DFT results

- CsRb3Te2 [P-4m2]: LDA electron band mass 0.31 m_0
- tetragonal cobalt gallium selenide CoGa2Se4 [I-42m]: r2SCAN electron band mass 0.53 m_0
- orthorhombic AuNCO [Cmcm]: vdW-DF2 electron band mass 1.42 m_0
- rhombohedral strontium indium lead chloride SrIn2PbCl6 [R3]: HLE17 electron band mass 1.76 m_0
- trigonal RhCaO6I [P312]: r2SCAN electron band mass 0.94 m_0
- CsScSTe [R3m]: r2SCAN electron band mass 0.57 m_0
- monoclinic Al2SSe2 [Cc]: PBEsol electron band mass 0.22 m_0
- monoclinic sodium lithium cadmium oxide NaLiCd3O4 [Cm]: PBEsol electron band mass 0.18 m_0